optB88-vdW predicts that Ru2NiAl3 in P4/mmm has a DOS within ~0.2 eV of EF of 0.581 states/eV per atom.

PBEsol predicts that ordered CdTe0.25S0.75 in P-43m has a computed band gap of 0.6 eV.